Formula, Space group, Functional, Remark, Maximum zone-center phonon frequency (no LO-TO splitting) [cm⁻¹]
Zr₄ZnSnC₂, "P6̄m2, No. 187", MACE-MPA-0 (machine-learned potential), without LO-TO splitting, 453